DFT results

cubic NaLi2Sb (Fm-3m) by DD-r2SCANH with spin-orbit coupling → difference between the lowest direct and fundamental band gaps (E_dir − Eg) in DD-r2SCANH 1.32 eV
orthorhombic PbGe2S4 (Ama2) by DD-r2SCANH with spin-orbit coupling → difference between the lowest direct and fundamental band gaps (E_dir − Eg) in DD-r2SCANH 0.10 eV